RPBE gives the (001) surface of CsRbAg2PdTe3 (space group Cmce) a RPBE molecular adsorption energy of O₂ of -0.47 eV.
RPBE gives the K₂MgAu₉(110) surface (space group Pmmm, no. 47) a RPBE molecular adsorption energy of O₂ of -1.14 eV.